[PET-MAD-S 1.6+D3(BJ) (machine-learned potential)] Ba6ZrO8 (space group Fm-3m), +4.5% shear strain between [110] and [001]: ΔE vs. the undeformed cell = 5.060 meV atom⁻¹, σ_shear = 1.661 GPa
[DFT-PBEsol] TaCo2 (space group I41/amd): a-axis length = 3.597 Å, unit-cell edge length c = 22.76 Å, density = 13.48 g cm⁻³, ⟨d_NN⟩ = 2.503 Å; vs experimental value: TaCo2 (α, MgZn2 type, P63/mmc): density 12.73 g/cm³ (X-ray density, X-ray diffraction)
[HSE06+D3(BJ)] Ti₂HfS₄Se₂ (space group Cm), at 2 GPa: calculated band-gap energy = 0.6 eV
[DFT (LDA)] intermetallic MoCr₅ (space group Cmmm): E_f = 0.1 eV per atom